DFT results

* ScInGaN3 (No. 156), neutral interstitial Ga, 24-atom cell, from the pure elements: DFT (r2SCAN) (remark: doubtful: it includes the strain energy of another functional's geometry) E_f 5.00 eV
* ordered Si0.5Ge0.5 (No. 1), neutral O interstitial, 32-atom cell, Si-rich: DFT (PBEsol) (remark: doubtful) E_f -2.71 eV
* ordered Sn0.375Ge0.625 (No. 38), neutral Cu interstitial, 32-atom cell, Ge-rich: DFT (PBEsol) (remark: doubtful: it includes the strain energy of another functional's geometry) E_f 1.07 eV
* ordered Hf0.5Ti0.5Se2 (No. 164), neutral Ti-on-Hf antisite, 24-atom cell, from the pure elements: DFT (PBE) (remark: doubtful: it includes the strain energy of another functional's geometry) E_f 0.56 eV
* CaAg2P2 (No. 139), neutral Ag vacancy, 25-atom cell, from the pure elements: DFT (PBE) E_f -0.33 eV
* ordered Ge1.5Si1.5N4 (No. 166), neutral Ge-on-Si antisite (6-fold site), 28-atom cell, from the pure elements: DFT (PBE) E_f 2.33 eV
* Mn2GaAl2Ge (No. 99), neutral Mn vacancy, 24-atom cell, from the pure elements: MACE-MPA-0 (machine-learned potential) E_f 1.16 eV
* MgCd2Zn3O6 (No. 156), neutral interstitial Zn, 36-atom cell, from the pure elements: PBEsol+D3(BJ) (remark: doubtful: it includes the strain energy of another functional's geometry) E_f 0.91 eV
* ordered AlP0.5As0.5 (No. 8), neutral Al vacancy (site 1 of 6), 48-atom cell, from the pure elements: MACE-MPA-0 (machine-learned potential) E_f 3.68 eV
* Ga3As2Sb (No. 156), neutral F interstitial, 36-atom cell, from the pure elements: PW91 (remark: doubtful: it includes the strain energy of another functional's geometry) E_f -2.41 eV
* BaAu5 (No. 191), neutral C interstitial, 36-atom cell, Au-rich: DFT (r2SCAN) E_f 3.61 eV
* B5NP4 (No. 8), neutral B vacancy (site 3 of 5), 30-atom cell, from the pure elements: PBE+D3(BJ) (remark: doubtful: it includes the strain energy of another functional's geometry) E_f 1.95 eV